Calculated properties

Compound, Case, Theory, Rh–H distance (bond broken in the reaction) [Å], Bond order (Mayer) of the Rh–H bond broken on going from reactants to products, Cl–H separation for the bond created by the reaction [Å], Mayer bond order for the chlorine–hydrogen bond established in the course of the reaction
pre-abstraction complex for RhH(PF₃)₄ + Cl → Rh(PF₃)₄ + HCl (gas phase), multiplicity = 2, ωB97X-D3(BJ), 1.58, 0.79, 3.34, 0.00